Computed values

Crystal, Symmetry, Functional, Relative energy vs. the C2/c polymorph [meV atom⁻¹]
SrO2, Cmcm, LDA, 66.68